DFT results

| formula | space group | theory | result |
|---|---|---|---|
| Ti$_2$MoCo | P4/mmm | r²SCAN | magnetic moment 0.09 μB/atom |
| Cs$_2$CaH$_4$ | I4/mmm | r²SCAN | shear modulus 10.6 GPa; Young's modulus 26.1 GPa; Poisson ratio 0.24; density 3.15 g/cm³; hydrostatic bulk modulus 16.4 GPa; universal anisotropy index 0.83 |
| KOsOCl$_4$ | C2/m | r²SCAN+rVV10 | computed least direct gap 0.46 eV; computed band gap with spin-orbit coupling 0.37 eV |
| Y$_3$RhB$_7$ | Cmcm | r²SCAN | volume 11.8 Å³/atom |
| TaRhAl$_2$ | P4/mmm | r²SCAN | computed band gap 0.00 eV |
| YCo$_2$GeP | I4mm | r²SCAN | permittivity at 633 nm (ε1) 3.5; permittivity at 633 nm (ε2) 12 |
| Hf3NiRh2InAl2 | Amm2 | r²SCAN | mean interband ε2 from 800 to 2500 nm 26 |
| FePdAs | P2$_1$/m | r²SCAN | electrons per atom (filled shells, Fe 3d) 6.7; band centre from the Fermi level (filled shells, Fe 3d) -2.80 eV; electrons per atom (filled shells, Pd 4d) 9.2; band centre from the Fermi level (filled shells, Pd 4d) -3.17 eV; electrons per atom (filled shells, As 4s) 1.7; band centre from the Fermi level (filled shells, As 4s) -11.95 eV |
| VMoRh$_2$ | Cmmm | r²SCAN | mean Bader charge (V) 1.05 e; mean Bader charge (Mo) 0.60 e; mean Bader charge (Rh) -0.83 e |
| LaCo$_2$Sb$_2$ | P4/nmm | r²SCAN | states at Fermi level with spin-orbit coupling 0.61 per eV per atom |
| Sr$_4$V$_3$O$_{10}$ | Immm | r²SCAN+U | mean Bader basin volume (Sr) 15.6 Å³; mean Bader basin volume (V) 6.7 Å³; mean Bader basin volume (O) 12.5 Å³ |
| LaCo$_5$Zn$_7$ | Imm2 | r²SCAN | nearest neighbours (Co–Co) 2.43 Å; nearest neighbours (Co–Zn) 2.50 Å; nearest neighbours (Zn–Zn) 2.60 Å; nearest neighbours (La–Zn) 2.98 Å |
| Ba$_2$Rh$_4$InSn | P$\bar{3}$m1 | r²SCAN | mean Bader basin volume (Ba) 29.6 Å³; mean Bader basin volume (Rh) 23.9 Å³; mean Bader basin volume (In) 23.8 Å³; mean Bader basin volume (Sn) 26.0 Å³ |
| Na2Yb(CO3)2F | C2/c | r²SCAN | electrons per atom (filled shells, Yb 5d) 1.1; band centre from the valence band top (filled shells, Yb 5d) -4.33 eV; electrons per atom (filled shells, Yb 4f) 13.1; band centre from the valence band top (filled shells, Yb 4f) -1.49 eV; electrons per atom (filled shells, C 2p) 1.4; band centre from the valence band top (filled shells, C 2p) -5.99 eV |
| K2Mg3F8 | C2/m | r²SCAN | field gradient Vzz (K) -2.83 ×10²¹ V/m²; field gradient's asymmetry (K) 0.38; quadrupole coupling size (K) 4.13 MHz; highest NQR line (K) 2.11 MHz |
| SrMg$_2$Sb$_2$ | P$\bar{3}$m1 | r²SCAN | r2SCAN gap without the coupling 1.34 eV |